{"formula": "the reaction Mo(N(CH3)2)4* → Mo(N(CH3)2)3* + N(CH3)2* on Si-terminated hexagonal MoSi2(10-11)", "xc": "rev-vdW-DF2", "remark": "this method missed its lab check; the saddle has no imaginary mode on a rigid slab; further bonds break past the saddle", "forward activation barrier from the adsorbed reactant [eV]": 0.11, "transition-state energy relative to the gas-phase reactant [eV]": -2.40}
{"formula": "amorphous SiOCN with 11% H (modelled as Si40O40N18C10H14)", "case": "reaction Si-C + H2 → Si-H + H-C of one molecule with one Si-C bond, at one 1.84 Å bond picked as typical, with the attacked Si bonded to 1 O, 2 N and 1 C, and the leaving C to 2 H and 2 Si at angles of 106°, 113° and 114° to the bond, in the product", "xc": "r2SCAN+rVV10", "remark": "the glass is a bond-switching model", "attacked-Si Bader charge [e]": 3.04, "Bader charge q(C) of the leaving atom [e]": -0.71, "AIM charge on the attacking hydrogen atom from the reactant molecule [e]": -0.66, "net atomic charge of the transferred H from Bader analysis [e]": 0.00}
{"formula": "stack of α-In2Se3-type Ga2Se3 (fourfold side down), α-In2Se3-type Ga2Se3 (fourfold side up) and α-In2Se3-type Ga2Se3 (fourfold side down) (bottom to top) in AbBcA BcAaB AbBcA stacking", "case": "stacking notation starts at the bottom, capitals mark anions", "xc": "HSE06-D3(BJ) on r2SCAN+rVV10 geometries", "remark": "not checked against measurements", "electrostatic potential difference (vacuum above minus vacuum below) [mV]": -1329.6, "out-of-plane 2D polarisation (positive upwards) [pC/m]": -11.773}
{"formula": "β-Si3N4", "case": "native silicon interstitial (Si_i), total magnetization (μB): 1 for q = +1, 0 for q = 0", "xc": "HSE06", "remark": "the spin is unsure", "mass-weighted lattice relaxation ΔQ between the +1 and 0 charge states [amu^½ Å]": 3.31, "maximum atomic displacement between charge states +1 and 0 [angstrom]": 0.44}
{"formula": "gas-phase dissociative electron attachment e⁻ + AlMe(OEt) → Al(OEt) + CH3⁻", "xc": "PBE0-D3(BJ)//ωB97X-D3(BJ)", "remark": "not checked against measurements", "thermochemical threshold at 0 K [eV]": 1.54}
{"formula": "freestanding anatase-phase (I41/amd) TiO2 nanosheet with (001) faces and 5 cation layers", "case": "pristine surface", "xc": "HSE06 on r2SCAN+rVV10 geometries", "remark": "not checked against measurements; the k-mesh can miss a band edge", "ionization energy averaged over both surfaces [eV]": 7.45, "electron affinity χ (two-surface average) [eV]": 4.10, "calculated bandgap energy (counting any surface states) [eV]": 3.4}
{"formula": "H absorbed interstitially just under the (100) surface of Ir", "case": "H areal density 1.7 nm⁻², energetically preferred site in the top 2.15 Å of the solid", "xc": "RPBE on rescaled rev-vdW-DF2 geometries", "remark": "the same calculation in rev-vdW-DF2 missed its lab check on pure metals; the real surface reconstructs, unlike this one", "E_abs(H) vs. ½ H2(g) (exothermic if < 0) [eV]": 1.17}
{"formula": "CoAl", "sg": "Pm-3m, #221", "case": "unsupported 1.84-nm-thick nanosheet with (100) faces, made, 13 atomic layers, symmetric Al termination", "xc": "r2SCAN on rescaled PBEsol geometries", "maximum atomic magnetic moment [μ_B]": 0.75, "lowest site magnetic moment (largest moment taken as positive) [μ_B]": -0.01, "net magnetic moment per 13-atom cell (sum of atomic moments) [μ_B]": 2.09}
{"formula": "gas-phase dissociative ionization e⁻ + La(OMe)3 → La(OMe)2 + OCH3⁺ (rearranged) + 2 e⁻", "xc": "ωB97M-V//ωB97X-D3(BJ)", "remark": "not checked against measurements", "thermochemical threshold at 0 K [eV]": 11.84}
{"formula": "InGaZnO4", "sg": "P2/m, #10", "case": "zinc antisite on the gallium site (Zn_Ga), Ga and Zn ordered in rows, charge +1, spin 1, about Cs symmetry, nucleus: In with 6 O at 2.15 to 2.23 Å, 4.66 Å from the atom with the most spin", "xc": "DD-PBE0 on HSE06 geometries", "remark": "the isotropic part lacks core polarization", "isotropic hyperfine coupling constant a_iso for ¹¹⁵In [MHz]": -20.3, "anisotropic ¹¹⁵In hyperfine interaction constant b (A∥ = a + 2b) [MHz]": 0.28}
{"formula": "O vacancy with added H near the interface of SiO2 on 4H-SiC(11-20)", "case": "distance from interface 1 into the amorphous SiO2: 0.6 Å", "xc": "HSE06", "remark": "one site in one model; the passivant doesn't stay bonded at the defect; this method missed its lab check", "Et − Ev (+1/-1), 4H-SiC [eV]": 1.69}
{"formula": "the gas-phase dissociative ionization e⁻ + Si(OH)(OtBu) → Si(OtBu)⁺ + OH + 2 e⁻", "xc": "r2SCAN-D4//ωB97X-D3(BJ)", "remark": "not checked against measurements", "thermochemical threshold at 0 K [eV]": 11.13}
{"formula": "gas-phase reaction BiMe2(iPr) → BiMe2 + iPr", "xc": "a collision-limit estimate on CCSD(T)//PBE0-D3(BJ)", "remark": "not checked against measurements", "log10 of the upper limit to the high-pressure-limit rate constant (s⁻¹) at 200 °C": -2.1, "log10 of the upper limit to the high-pressure-limit rate constant (s⁻¹) at 300 °C": 1.7, "log10 of the upper limit to the high-pressure-limit rate constant (s⁻¹) at 400 °C": 4.3}
{"formula": "pristine ruthenium (0001) substrate", "case": "C atom (in C9H9O3Ru; bonded to 2 H and C, and to Ru of the surface) of the adsorbed product of the step Ru(dmbd)(CO)3 → C9H9O3Ru* + H* (Ru(dmbd)(CO)3 dissociates at a C-H bond of one of the diene's methyls; dmbd = 2,3-dimethylbutadiene), surface concentration Γ = 0.99 nm⁻²", "xc": "r2SCAN on r2SCAN+rVV10 geometries", "remark": "the product may have lower forms", "Bader effective charge of carbon in the ground state [e]": -0.13, "final-state partial charge on C from Bader analysis, including the charge of the core hole [e]": -1.14, "number of electrons gained by the adsorbate on core-hole formation from Bader analysis, which overestimates the charge transfer": 0.73}
{"formula": "gas-phase electron-impact dissociative ionization IrO2(OH) + e⁻ → O⁺ + IrO(OH) + 2e⁻", "xc": "PBE0-D3(BJ)//ωB97X-D3(BJ)", "remark": "not checked against measurements", "thermochemical threshold at 0 K [eV]": 18.33}
{"formula": "Pt3Ga7", "sg": "Im-3m, #229", "case": "r2SCAN-relaxed structure", "xc": "HSE06", "ρ₀λ figure of merit in the constant-mean-free-path approximation [×10⁻¹⁶ Ω m²]": 17.7}
{"formula": "clean Si(100)-p(2×2) surface with asymmetric dimers", "case": "O atom (in CHO2; bonded to C) of reacted HCOOH (split into CHO2 (on Si) and H (on Si)), surface concentration Γ = 0.85 nm⁻²", "xc": "r2SCAN on r2SCAN+rVV10 geometries", "remark": "other products may be lower; less sure, as electrons probably drifted into a level that the hole pulls down", "final-state partial charge on O from Bader analysis, including the charge of the core hole [e]": -0.68, "number of electrons gained by the adsorbate on core-hole formation from Bader analysis, which overestimates the charge transfer": 0.26}
{"formula": "4H-SiC", "sg": "P63mc", "case": "As on Si's site next to a vacancy of C, on the hexagonal site of Si and the quasi-cubic site of C, net spin 1 μB at charge 0 and 0 μB at charge -1", "xc": "HSE06", "remark": "such energies were too low in their lab check", "vertical emission energy for radiative capture of an electron by the defect in charge state 0 [eV]": 0.21, "E_abs for electron photoemission to the conduction band from q = -1 (vertical) [eV]": 1.27, "vertical emission energy for radiative hole capture at charge state -1 [eV]": 1.87, "vertical optical ionization energy, hole to the valence band, initial charge state 0 [eV]": 2.93}
{"formula": "gas-phase dissociative ionization e⁻ + GaMe(NH3) → Ga(NH3) + CH3⁺ + 2 e⁻", "xc": "r2SCAN-D4//ωB97X-D3(BJ)", "remark": "not checked against measurements", "thermochemical threshold at 0 K [eV]": 12.58}
{"formula": "an adatom of Te on free-standing monolayer 2H-MoTe2", "xc": "HSE06", "remark": "not checked against measurements", "ΔEf (q = 0, solid Te reference) [eV]": 1.12, "E^f(q = 0) at the Mo-rich limit [eV]": 1.62, "E^f(q = 0) at the Te-rich limit [eV]": 1.12}
{"formula": "aqueous cleavage of the Si-C bond of Si(OH)3-C2H5 (a cluster model of a low-k film, as made or after a plasma) by HF", "case": "3 additional explicit H₂O, etchant at 1 mol L⁻¹, associative reaction path", "xc": "ωB97M-V/SMD//B3LYP-D4", "remark": "this method missed its lab check", "in vacuo electronic energy contribution to the free energy of activation at 25 °C [kJ/mol]": 78.7, "contribution of implicit solvation to the free energy of activation at 25 °C [kJ/mol]": 25.0, "contribution of the zero-point energy change to the free energy of activation at 25 °C [kJ/mol]": 4.4, "thermal enthalpy contribution to ΔG‡ at 25 °C [kJ/mol]": -2.7, "entropic component of the activation free energy (−TΔS, 25 °C) [kJ/mol]": 56.2}
{"formula": "Nb,N-codoped polar orthorhombic HfO2 (Pca2₁) with Nb on 12.5% of cation sites and N on 6.25% of anion sites", "case": "zero stress, single Hf28Nb4O60N4 SQS, single domain, axis 1 ∥ long axis, axis 3 ∥ P (fluorite reference)", "xc": "PBEsol", "remark": "not checked against measurements", "piezoelectric tensor element e33 [C/m2]": -1.14, "piezoelectric tensor element e31 [C/m2]": -1.75, "piezoelectric tensor element e32 [C/m2]": -1.45, "piezoelectric tensor element e15 [C/m2]": -0.36, "piezoelectric tensor element e24 [C/m2]": 0.71}
{"formula": "reaction between Si(OH)2(CH3)(OSiH3) and H2SO4 in aqueous solution giving Si(OH)2(CH3)(OS(O)2(OH)) and SiH3(OH)", "case": "1 mol dm⁻³ in pure water, undissociated forms, no explicit solvent", "xc": "LC-ωPBE-D3(BJ)/SMD//B3LYP-D4", "remark": "checked against only a few measurements", "ΔrG(25 °C) [kJ/mol]": 9.0}
{"formula": "elementary step MoO2I* + * → MoO2* + I* on Mo(321)", "xc": "harmonic transition-state theory on RPBE//rev-vdW-DF2", "decadic logarithm of the forward rate coefficient in s⁻¹ at 200 °C": 11.2, "decadic logarithm of the forward rate coefficient in s⁻¹ at 300 °C": 11.3, "decadic logarithm of the forward rate coefficient in s⁻¹ at 400 °C": 11.5, "log10 of the reverse reaction rate per site in s⁻¹ at unit coverages and 300 °C": 1.8}
{"formula": "the reaction CNH* → CN* + H* on Al/Ni-terminated NiAl(110)", "xc": "harmonic transition-state theory on RPBE//rev-vdW-DF2", "decadic logarithm of the forward rate coefficient in s⁻¹ at 200 °C": 5.1, "decadic logarithm of the forward rate coefficient in s⁻¹ at 300 °C": 6.6, "decadic logarithm of the forward rate coefficient in s⁻¹ at 400 °C": 7.6, "log10 of the reverse reaction rate per site in s⁻¹ at unit coverages and 300 °C": 4.1}
{"formula": "antipolar orthorhombic (Pbca) Hf0.5Zr0.5O2 with Al on 6.25% of the cation sites, compensating vacancies on 1.56% of the O sites and uncompensated vacancies on 3.12% of the O sites", "case": "stress-free, one quasi-random Hf15Zr15Al2O61 cell", "xc": "r2SCAN+rVV10", "volume per cation [Å³]": 32.72}
{"formula": "C", "sg": "Fd-3m, #227", "case": "interstitial boron atom (B_i), electrically neutral, paramagnetic with 1 unpaired e⁻", "xc": "PBEsol", "remark": "from a small supercell, whose images affect the defect strongly", "nearest-neighbor B–C distance [angstrom]": 1.57, "B–C stretching force constant for the nearest C atom [eV/Å²]": 17.6, "d(B–C) for the 2nd closest C atom [angstrom]": 1.57, "B–C stretching force constant for the 2nd nearest C atom [eV/Å²]": 16.1, "d(B–C) for the 3rd nearest C atom [angstrom]": 1.59, "spring constant for stretching between boron and the 3rd closest carbon atom [eV/Å²]": 14.1}
{"formula": "the Al vacancy on Al-terminated C2/m CuAl(11-1)", "case": "top atoms shifted to the lowest form found in the cut's own cell, cell with β = 125°", "xc": "r2SCAN", "remark": "not checked against measurements; its lowest form is Al vacancy plus Al on Cu's site plus Cu on Al's site; another, rearranged cut of this plane is lower; this form of the face wouldn't be stable in equilibrium; the path runs obliquely to this direction", "Vineyard prefactor for hopping across [1-10] [THz]": 370, "ν_imag at the saddle point (magnitude), across [1-10] [THz]": 2.0}
{"formula": "the first intermediate in the aqueous cleavage of the Si-O bond of Si(OSiH3)2Cl-OSiH3 (a cluster model of SiO2) by HF with H3O⁺", "case": "3 further explicit waters, etchant at 1 mol/L, its parts already together, associative path; at this point: adduct", "xc": "B3LYP-D4/C-PCM", "Si–O distance to the leaving group [angstrom]": 1.731, "new Si–F bond length [angstrom]": 1.617, "angle between the newly formed bond and the leaving-group bond [°]": 94}
{"formula": "fluorite CaF2", "case": "interstitial sodium atom (Na_i)", "xc": "HSE06", "remark": "a lower state may be missing; the carriers may be the host's own; this method missed its lab check on levels", "free-to-bound emission linewidth at room temperature (hole capture in charge state 0) [eV]": 0.76}
{"formula": "reaction Ti(CH3CH(CH3)O)* → Ti* + CH3CH(CH3)O* on Si-terminated C54-TiSi2(111)", "xc": "harmonic transition-state theory on RPBE//rev-vdW-DF2", "remark": "no saddle was found on the path", "decadic logarithm of the forward rate coefficient in s⁻¹ at 200 °C": -0.9, "decadic logarithm of the forward rate coefficient in s⁻¹ at 300 °C": 1.5, "decadic logarithm of the forward rate coefficient in s⁻¹ at 400 °C": 3.2, "log10 of the reverse reaction rate per site in s⁻¹ at unit coverages and 300 °C": 13.1}
{"formula": "reaction [Cu(OH)3(H2O)](aq) ⇌ [Cu(OH)4]⁻(aq) + H⁺(aq)", "xc": "r2SCAN-D4/SMD//B3LYP-D4 with no outer waters and a literature proton hydration energy", "remark": "the same calculation in ωB97M-V/SMD missed its lab check; the method's mean absolute error on like measurements is 4.0 log units", "negative base-10 logarithm of the acid dissociation constant at 25 °C": 3.1}